Computed values

## tBuCOOH adsorbed on bare Ru(0001), coverage 0.99 × 10¹⁴ cm⁻², molecular state
r2SCAN+rVV10 results
net Bader charge of the adsorbate: -0.04 e
ΔΦ_ads: -1.03 eV